DFT results

When BaTiS4 in C2/c, #15 is calculated with HSE06, the computed widest DOS gap near the Fermi level E_F is 2.313 eV and the computed occupied-unoccupied gap is 2.313 eV.